Calculated properties

Crystal, Symmetry, Case, Functional, Remark, Result
PdGaAl, F-43m, -, HISS, -, average DOS within approximately ±0.2 eV of the Fermi level 0.300 states/eV per atom; Fermi velocity averaged over the Fermi surface 13.72 10⁵ m/s
Heusler Co₂FeGe, "Fm-3m, #225", [111] axis strained uniaxially by +1.6%, LDA, -, average DOS within approximately ±0.2 eV of the Fermi level 1.378 states/eV per atom; Fermi velocity averaged over the Fermi surface 1.884 10⁵ m/s; spin polarisation in the vicinity of the Fermi level -69.93 %; maximum site-projected spin moment 2.674 μ_B
RuY₂Si, "Amm2, #38", -, HISS, -, average DOS within approximately ±0.2 eV of the Fermi level 0.267 states/eV per atom; Fermi velocity averaged over the Fermi surface 3.679 10⁵ m/s
B₃AlAsSb₃, "R3m, #160", -, HSEsol, -, average DOS within approximately ±0.2 eV of the Fermi level 0.117 states/eV per atom
Cu₃Sb, "I4/mmm, #139", -, HSE06, -, average DOS within approximately ±0.2 eV of the Fermi level 0.297 states/eV per atom; Fermi velocity averaged over the Fermi surface 9.556 10⁵ m/s
VPdGa2, P4/mmm, -, r²SCAN, -, "average DOS within approximately ±0.2 eV of the Fermi level 0.530 states/eV per atom; Fermi velocity averaged over the Fermi surface 3.896 10⁵ m/s; directionally averaged bare plasma frequency 4.363 eV; bare in-plane plasma frequency ωp,ab 3.893 eV; c-axis Drude plasma frequency 5.175 eV; orientation-averaged ρλ product 12.01 10⁻¹⁶ Ω m²"
SnAgSr, "P6₃/mmc, #194", -, HSE06, doubtful, average DOS within approximately ±0.2 eV of the Fermi level 0.356 states/eV per atom
Pd2CuSn4, R-3m, -, BEEF-vdW, doubtful, average DOS within approximately ±0.2 eV of the Fermi level 0.405 states/eV per atom
MoZr₄, "I4/m, #87", with the lattice vectors of Ti₄Mo, HSE06, -, average DOS within approximately ±0.2 eV of the Fermi level 0.830 states/eV per atom
SnV₂, "I4/mmm, #139", -1% (100) biaxial strain, PBEsol, -, average DOS within approximately ±0.2 eV of the Fermi level 0.669 states/eV per atom; Fermi velocity averaged over the Fermi surface 3.257 10⁵ m/s; elastic strain energy 2.352 meV atom⁻¹; average in-plane stress (tensile positive) -2.524 GPa
LiRuO₃, "Pmmm, #47", with the lattice vectors of RuAgO₃, r²SCAN, -, average DOS within approximately ±0.2 eV of the Fermi level 0.692 states/eV per atom
VRu2Zn, Fm-3m, at 10 GPa, PBEsol, -, average DOS within approximately ±0.2 eV of the Fermi level 0.902 states/eV per atom; Fermi velocity averaged over the Fermi surface 3.286 10⁵ m/s
AlV₅, "Cmmm, #65", at 15 GPa, PBEsol, -, average DOS within approximately ±0.2 eV of the Fermi level 0.963 states/eV per atom
ZnHg₂, "P-3m1, #164", -, WC, -, average DOS within approximately ±0.2 eV of the Fermi level 0.310 states/eV per atom
CuNiSr₂, "R3m, #160", with the lattice vectors of Sr₂AuCu, r²SCAN, -, "average DOS within approximately ±0.2 eV of the Fermi level 0.737 states/eV per atom; directionally averaged bare plasma frequency 3.715 eV; bare in-plane plasma frequency ωp,ab 3.827 eV; orientation-averaged ρλ product 17.93 10⁻¹⁶ Ω m²; product of resistivity and electron mean free path in the ab plane 16.05 10⁻¹⁶ Ω m²"
Ga₃MgCa, "I-4m2, #119", -, HSE06, -, average DOS within approximately ±0.2 eV of the Fermi level 0.199 states/eV per atom; Voigt–Reuss–Hill shear modulus 41.31 GPa; modulus of elasticity (Hill average) 98.40 GPa; elastic stiffness c11 99.52 GPa; elastic stiffness c12 30.72 GPa; elastic stiffness c13 21.78 GPa
SnCo₂MnSc₂, "P-3m1, #164", -, LDA, -, average DOS within approximately ±0.2 eV of the Fermi level 1.106 states/eV per atom; spin polarisation in the vicinity of the Fermi level -31.15 %; maximum site-projected spin moment 2.738 μ_B
Pd₃Mg₂Sb, "P-3m1, #164", -, optB88-vdW, -, average DOS within approximately ±0.2 eV of the Fermi level 0.370 states/eV per atom
AlCu, "Pm, #6", -, PBEsol, -, average DOS within approximately ±0.2 eV of the Fermi level 0.281 states/eV per atom
α-Sn, Fd-3m, -2.4% biaxial strain in the (001) plane, PBEsol, -, average DOS within approximately ±0.2 eV of the Fermi level 0.067 states/eV per atom; elastic strain energy 8.540 meV atom⁻¹; average in-plane stress (tensile positive) -1.559 GPa
GaSb₃As₄, "P-3m1, #164", -, optB88-vdW, -, average DOS within approximately ±0.2 eV of the Fermi level 0.408 states/eV per atom
AlBAsSb, R3m, at 8 GPa, r2SCAN+rVV10, -, average DOS within approximately ±0.2 eV of the Fermi level 0.267 states/eV per atom; Fermi velocity averaged over the Fermi surface 10.46 10⁵ m/s
WTiVSi₆, "P2, #3", -, optB88-vdW, -, average DOS within approximately ±0.2 eV of the Fermi level 0.400 states/eV per atom
InBPAs, "P3m1, #156", -, LDA, -, average DOS within approximately ±0.2 eV of the Fermi level 0.089 states/eV per atom; Voigt–Reuss–Hill shear modulus 48.54 GPa; modulus of elasticity (Hill average) 123.1 GPa; elastic stiffness c11 139.9 GPa; elastic stiffness c12 51.52 GPa; elastic stiffness c13 46.86 GPa
SrPdGa3, I4mm, -, r²SCAN, -, "average DOS within approximately ±0.2 eV of the Fermi level 0.385 states/eV per atom; directionally averaged bare plasma frequency 5.838 eV; bare in-plane plasma frequency ωp,ab 6.073 eV; c-axis Drude plasma frequency 5.335 eV; orientation-averaged ρλ product 12.30 10⁻¹⁶ Ω m²; product of resistivity and electron mean free path in the ab plane 11.11 10⁻¹⁶ Ω m²"
CaYAu2Ga4, Amm2, -, r2SCAN+SOC, -, average DOS within approximately ±0.2 eV of the Fermi level 0.216 states/eV per atom
IrBa₂O₄, "I4/mmm, #139", -, optB88-vdW, -, average DOS within approximately ±0.2 eV of the Fermi level 0.565 states/eV per atom
ordered Nb₂CSe₀.₅S₀.₅Te, "Cm, #8", +1.5% (100) biaxial strain, vdW-DF-C09, -, average DOS within approximately ±0.2 eV of the Fermi level 0.194 states/eV per atom
Cd3SeC3, P-6m2, -, vdW-DF3-opt2, -, average DOS within approximately ±0.2 eV of the Fermi level 0.346 states/eV per atom
Ir5Pt, Cmmm, +2% biaxial strain in the (001) plane, r2SCAN+SOC, -, average DOS within approximately ±0.2 eV of the Fermi level 1.006 states/eV per atom
NiCo₂Ru₂, "P2/m, #10", -2% (001) biaxial strain, PBEsol+SOC, -, average DOS within approximately ±0.2 eV of the Fermi level 1.288 states/eV per atom; maximum site-projected spin moment 1.720 μ_B; maximum absolute site-resolved orbital moment m_orb 0.079 μ_B
FeCrTa₂, "Fm-3m, #225", -, LDA, -, average DOS within approximately ±0.2 eV of the Fermi level 0.544 states/eV per atom; Fermi velocity averaged over the Fermi surface 3.096 10⁵ m/s